DFT results

Q: What does PBEsol+D3(BJ) give for a (11-20)-oriented surface of wurtzite AlSb (P6<sub>3</sub>mc, hexagonal) (6.5 Å thin film)?
A: The EA is 4.60 eV.
Experimentally, AlSb (zincblende, F-43m) has an electron affinity of 3.65 eV.

Q: What does PET-OMat-S (machine-learned potential) give for ordered FeTe<sub>0.25</sub>S<sub>1.75</sub> (R3, rhombohedral)?
A: The formation enthalpy is -0.40 eV per atom.

Q: What does DFT-r2SCAN give for a (100)-oriented surface of Rb<sub>2</sub>SiBrI<sub>5</sub> (I4mm, tetragonal) (7.9 Å thin film)?
A: The average distance from each atom to its closest neighbor is 2.845 angstrom, the slab thickness between the outermost nuclei is 7.524 angstrom and the minimum interatomic distance is 2.398 angstrom.

Q: What does PW91 give for a neutral S interstitial in Li2CuS2 (Pmm2) (30-atom cell, from the pure elements) (remark: doubtful: it includes the strain energy of another functional's geometry)?
A: The defect formation energy is 0.57 eV.

Q: What does DFT-PBE give for lead replacing gallium (PbGa) (next to 3 As and 1 Sb) in Ga<sub>3</sub>SbAs<sub>2</sub> (P3m1, trigonal) (3.7% Pb substitution)?
A: The unit-cell parameter a is 4.216 angstrom, the cell parameter along the c axis is 10.29 angstrom, the mean dopant–neighbour distance over the 4 closest atoms is 2.804 angstrom and the ΔV<sub>atom</sub>/V<sub>atom</sub> is 1.622 %.

Task: estimate the WC result for LaTiO<sub>3</sub> (R-3c, rhombohedral).
Answer: formation enthalpy -3.45 eV per atom

Task: estimate the DFT-r2SCAN result for a neutral Li vacancy in Li2PtH4 (I4/mmm) (28-atom cell).
Answer: average nearest-neighbor outward relaxation at the defect site 0.106 angstrom and maximum change in position of a host atom 0.133 angstrom

Q: What does DFT-PBE give for a (010)-oriented surface of CdHgZnTe<sub>3</sub> (Imm2, orthorhombic) (6.9 Å thin film)?
A: The EA is 3.95 eV.

Task: estimate the rVV10 result for a (001)-oriented surface of rock-salt CsCl (Fm-3m, cubic) (10.6 Å thin film).
Answer: EA 1.54 eV

Task: estimate the DFT-r2SCAN result for a neutral H interstitial in GeSiC2 (P3m1) (36-atom cell).
Answer: total spin magnetic moment of the cell 1 Bohr magnetons and maximum atom-resolved spin moment 0.068 Bohr magnetons

Task: estimate the DFT (LDA) result for Pt3Fe (P4/mmm).
Answer: unit-cell parameter a 3.842 angstrom and cell parameter along the c axis 3.805 angstrom

Task: estimate the DFT-PBE result for Zr6VTe2 (P-62m).
Answer: electronic density of states near the Fermi level (within about 0.4 eV) 0.897 states/eV per atom